Simulation summary

Compound, Symmetry, Functional, Total energy with respect to the Cm structure [meV per atom]
WN, #194, RPA@r²SCAN, 148.0